ordered Si0.5Ge0.25Sn0.25 in P-4m2, #115, -1% biaxial strain in the (110) plane by GFN1-xTB (tight binding) => strain energy 1.503 meV atom⁻¹, average of the two in-plane principal stresses (tension taken as positive) -0.994 GPa
ordered CsAg2Cl2I0.5Br0.5 in Pm, #6, -2.4% uniaxial strain along [001] by GGA-PBEsol => strain energy 0.278 meV atom⁻¹, applied uniaxial stress (σ > 0 for tension) -0.121 GPa
InAlN2 in P3m1, +1.5% uniaxial strain along [0001] by MACE-MPA-0 (machine-learned potential) => strain energy 2.187 meV atom⁻¹, applied uniaxial stress (σ > 0 for tension) 3.584 GPa
TaMoSe4, free-standing 2D crystal, +1% uniaxial strain in its plane, at right angles to a shortest lattice vector by PET-OMat-S (machine-learned potential) => strain energy 0.579 meV atom⁻¹, uniaxial membrane stress (negative in compression) 0.557 N/m
Ge5Si in P-3m1, #164, -1% biaxial strain in the (0001) plane by SCAN => strain energy 2.423 meV atom⁻¹, average of the two in-plane principal stresses (tension taken as positive) -2.166 GPa
hafnium(IV) oxide in P4_2/nmc, #137, -2% biaxial strain in the (001) plane by GGA-PBE => strain energy 17.09 meV atom⁻¹, average of the two in-plane principal stresses (tension taken as positive) -12.16 GPa
MnP-type platinum monogermanide in Pnma, #62, -2% uniaxial strain along [010] by PET-OMAD-S (machine-learned potential) => strain energy 1.854 meV atom⁻¹, applied uniaxial stress (σ > 0 for tension) -1.816 GPa
tetragonal Nb4N3, +3% biaxial strain in the (001) plane by SevenNet-0 (machine-learned potential) => strain energy 27.67 meV atom⁻¹, average of the two in-plane principal stresses (tension taken as positive) 11.95 GPa